Computed values

Task: estimate the binary-encounter-Bethe (BEB) theory on Hartree-Fock orbitals with an ωB97M-V threshold result for gaseous Ta(SH)2 (name: bis(sulfanyl)tantalum) (remark: not checked against measurements; Hartree-Fock's electronic state may differ from DFT's; a ground state's spin is unsure).
Answer: maximum total ionisation cross section by electron impact 13.2 Å² and incident electron energy at maximum ionization cross section 60 eV